Compound  Space group  Theory  Result  expt.
AuP5O13  Pc  r2SCAN+rVV10  density 3.90 g/cm³; energy above competing phases 34 meV/atom; cohesive energy 5.06 eV/atom  -
Ni2HfGa  P63/mmc, hexagonal  DFT (r2SCAN)  density 10.79 g/cm³; energy above competing phases -25 meV/atom; cohesive energy 5.25 eV/atom; states at Fermi level 0.56 per eV per atom  -
Pd3Bi  Pmma  DFT (r2SCAN)  density 12.69 g/cm³; energy above competing phases -2 meV/atom; cohesive energy 3.89 eV/atom; states at Fermi level 0.43 per eV per atom  -
β′-MoO3  P21/c  r2SCAN+U  density 4.47 g/cm³; energy above competing phases -37 meV/atom  MoO3 (rhombic, Pnma): density = 4.7 g/cm³
Mo2Ni3Ge  P63/mmc, hexagonal  DFT (r2SCAN)  density 9.81 g/cm³; energy above competing phases -16 meV/atom; cohesive energy 5.03 eV/atom; states at Fermi level 0.69 per eV per atom  -
Li3CaYSiN4  C2/m, monoclinic  DFT (r2SCAN)  density 3.50 g/cm³; energy above competing phases 68 meV/atom; cohesive energy 4.65 eV/atom  -
TiV2Tc3  P4/mmm  DFT (r2SCAN)  density 8.79 g/cm³; energy above competing phases -1 meV/atom; cohesive energy 5.96 eV/atom; states at Fermi level 0.65 per eV per atom  -
LiAg3Ge2O6  P63/mcm  DFT (r2SCAN)  density 6.88 g/cm³; energy above competing phases -59 meV/atom; cohesive energy 4.25 eV/atom  -
MnFeCo2Al4  R-3m, rhombohedral  DFT (r2SCAN)  density 5.80 g/cm³; energy above competing phases 67 meV/atom; cohesive energy 4.31 eV/atom; states at Fermi level 0.27 per eV per atom  -
La2Ni2O5  C2/c, monoclinic  r2SCAN+U  density 6.89 g/cm³; energy above competing phases 92 meV/atom  -
Zn3BeTe4  P-43m  r2SCAN+rVV10  density 5.58 g/cm³; energy above competing phases 12 meV/atom; cohesive energy 2.87 eV/atom  -
Ag13Ta12N11  P-6m2, hexagonal  DFT (r2SCAN)  density 12.85 g/cm³; energy above competing phases 50 meV/atom; cohesive energy 5.94 eV/atom; states at Fermi level 0.13 per eV per atom  -
Ba8Hf6O19(O2)  P1, triclinic  DFT (r2SCAN)  density 7.77 g/cm³; energy above competing phases 33 meV/atom; cohesive energy 6.70 eV/atom  -
AlZr4N3  P63/mmc, hexagonal  DFT (r2SCAN)  density 6.34 g/cm³; energy above competing phases 22 meV/atom; cohesive energy 6.67 eV/atom; states at Fermi level 0.24 per eV per atom  -
Ca2Pt3Ga  R-3m, rhombohedral  DFT (r2SCAN)  density 11.00 g/cm³; energy above competing phases -19 meV/atom; cohesive energy 5.06 eV/atom; states at Fermi level 0.38 per eV per atom  -
Ga(OH)2F  C2, monoclinic  vdW-DF3-opt2  density 4.06 g/cm³; energy above competing phases 35 meV/atom  -